DFT results

| Compound | Symmetry | Theory | Result | experiment |
|---|---|---|---|---|
| Fe$_{3}$(H$_{2}$PO$_{4}$)(PO$_{4}$)(OH)$_{5}$·H$_{2}$O | Cm, no. 8 | r2SCAN+U+rVV10 | departure from collinearity between the closest mutually rotated neighbouring moments in the spiral 72 degrees | - |
| defect chalcopyrite mercury gallium selenide | - | r2SCAN+rVV10 | density 6.10 g/cm^3; energy relative to competing phases -28 meV/atom; cohesive energy E$_{c}$ 3.11 eV atom⁻¹ | density 6.18 g/cm³ (defect chalcopyrite) |
| Rh1 Sn4 | I4$_{1}$/amd, no. 141 | PBE | magnetic moment 0.00 μ_B/atom | - |
| palladium tetrafluoride (PdF$_{4}$) | Cmmm, no. 65 | r2SCAN+rVV10 | K$_{0}$ 49 GPa | - |